Calculations on a neutral vacant N site (site 5 of 8) in Ti₃Mo₄RuN₈ (Cm) (32 atoms per supercell, pure elements as reference) with HSE06 hybrid DFT (remark: doubtful: it includes the strain energy of another functional's geometry) yield a defect formation enthalpy ΔHf of 3.0 eV.
With DFT (PBEsol), we obtain for neutral interstitial O in LiAcSbH (P3m1) (32 atoms per supercell, pure elements as reference) a defect formation enthalpy ΔHf of -3.1 eV.
Calculations on neutral antisite Hg on the Ca sublattice in SrCaHgP₂ (Cmc2₁) (30 atoms per supercell, pure elements as reference) with r2SCAN meta-GGA yield a defect formation enthalpy ΔHf of 3.4 eV.
With HSE06 hybrid DFT, we obtain for neutral antisite In on the Ga sublattice (site 2 of 2) in InGa₂P₃ (C2) (36 atoms per supercell, pure elements as reference) (remark: doubtful: it includes the strain energy of another functional's geometry) a defect formation enthalpy ΔHf of 0.5 eV.
With SevenNet-0 (machine-learned potential), we obtain for a neutral C-on-Al antisite in Zr4AlC3 (P63/mmc) (48-atom cell, from the pure elements) a defect formation enthalpy ΔHf of 2.6 eV.
With PET-OMat-S (machine-learned potential), we obtain for neutral interstitial N in Mg₃Pd₁₂Ga (P4/mmm) (32 atoms per supercell, pure elements as reference) a defect formation enthalpy ΔHf of 1.3 eV.
With SevenNet-0 (machine-learned potential), we obtain for neutral interstitial B in Hf₃C₂Si (P6₃/mmc) (36 atoms per supercell, pure elements as reference) a defect formation enthalpy ΔHf of -0.1 eV.
Calculations on a neutral Si-on-C antisite (site 4 of 6) in Ge5Si3C6 (P1) (28-atom cell, from the pure elements) with DFT (PBEsol) yield a defect formation enthalpy ΔHf of 1.4 eV.
Calculations on a neutral O interstitial in AlSeO4F (P-1) (28-atom cell, from the pure elements) with DFT-LDA (remark: doubtful: it includes the strain energy of another functional's geometry) yield a defect formation enthalpy ΔHf of 1.8 eV.
Calculations on neutral antisite Ta on the Nb sublattice (site 2 of 6) in Ta₂Nb₆AsP₇ (Pm) (32 atoms per supercell, pure elements as reference) with LAK (remark: doubtful: it includes the strain energy of another functional's geometry) yield a defect formation enthalpy ΔHf of 0.1 eV.
With DFT (PBEsol), we obtain for neutral antisite Ga on the In sublattice in InGa₃P₄ (P4̄m2) (32 atoms per supercell, pure elements as reference) a defect formation enthalpy ΔHf of -0.5 eV.
Calculations on a neutral vacant Sc site in Sc₂NbB₆ (P6/mmm) (27 atoms per supercell, pure elements as reference) with TPSS (remark: doubtful: it includes the strain energy of another functional's geometry) yield a defect formation enthalpy ΔHf of 5.4 eV.
With MACE-MPA-0 (machine-learned potential), we obtain for neutral antisite Zn on the Cu sublattice in HfCuZn (P6̄m2) (36 atoms per supercell, pure elements as reference) a defect formation enthalpy ΔHf of -0.1 eV.
With r2SCAN+SOC, we obtain for a neutral vacant Ta site in TiTa₂Mo₅ (I4/mmm) (32 atoms per supercell, pure elements as reference) a defect formation enthalpy ΔHf of 4.5 eV.
Calculations on neutral antisite Zr on the Zn sublattice in Zr₄ZnGa (P4/mcc) (24 atoms per supercell, pure elements as reference) with DFT-LDA (remark: doubtful: it includes the strain energy of another functional's geometry) yield a defect formation enthalpy ΔHf of 0.6 eV.
Calculations on a neutral vacant P site in Ga₃NP₂ (I4̄m2) (30 atoms per supercell, pure elements as reference) with WC (remark: doubtful: it includes the strain energy of another functional's geometry) yield a defect formation enthalpy ΔHf of 1.9 eV.
With MS-PBEl, we obtain for neutral antisite Y on the Mg sublattice (next to 4 Mg and 4 Y) in Mg₂YAg (F4̄3m) (32 atoms per supercell, pure elements as reference) (remark: doubtful: it includes the strain energy of another functional's geometry) a defect formation enthalpy ΔHf of 1.0 eV.
Calculations on a neutral vacant Pt site (site 3 of 5) in HfMn₃Pt₁₂ (P4/mmm) (32 atoms per supercell, pure elements as reference) with DFT (PBEsol) yield a defect formation enthalpy ΔHf of 2.1 eV.
Calculations on a neutral vacant Zr site (3-fold site) in Zr₄AlN₂ (Cmcm) (28 atoms per supercell, pure elements as reference) with r2SCAN+D3(BJ)-ATM yield a defect formation enthalpy ΔHf of 2.8 eV.
With DFT (PBEsol), we obtain for a neutral vacant Zr site (next to 8 Au and 4 Zr) in Zr₃Au₂In (P4/mmm) (24 atoms per supercell, pure elements as reference) a defect formation enthalpy ΔHf of 2.3 eV.
Calculations on a neutral vacant Al site (site 3 of 3) in AgAl₅ (P4/mmm) (Al-rich limit, 24-atom supercell) with OFR2 (remark: doubtful: it includes the strain energy of another functional's geometry) yield a defect formation enthalpy ΔHf of 0.6 eV.
With PET-OMat-S (machine-learned potential), we obtain for a neutral vacant Rh site (site 1 of 2) in La₅Rh₂Au (Fmmm) (32 atoms per supercell, pure elements as reference) a defect formation enthalpy ΔHf of 2.3 eV.
With PET-OMAD-S (machine-learned potential), we obtain for a neutral Ge interstitial in GeSi₁₃ (Cm) (Ge-rich limit, 28-atom supercell) a defect formation enthalpy ΔHf of 3.5 eV.
Calculations on a neutral Sb interstitial in Ga₃AlAs₂Sb₂ (Pm) (32 atoms per supercell, pure elements as reference) with r2SCAN meta-GGA (remark: doubtful) yield a defect formation enthalpy ΔHf of 3.1 eV.